First-principles data

r2SCAN+U run on AgNiF4 (space group P2_1/c, no. 14) finished: VB1–VB2 splitting in the spin channel of the VBM = 0.11 eV
r2SCAN run on Ce3CuGeS7 (space group P6_3, no. 173) finished: VB1–VB2 splitting in the spin channel of the VBM = 0.00 eV, depth of the opposite-spin valence-band top below the VBM = 1.02 eV